{"formula": "CsSnGaF6", "sg": "P1", "case": "uniaxially strained by -3.6% along [001], zero transverse strain", "xc": "r2SCAN", "remark": "doubtful", "energy relative to the unstrained cell [meV/atom]": 1.525, "uniaxial stress, positive in tension [GPa]": -0.762}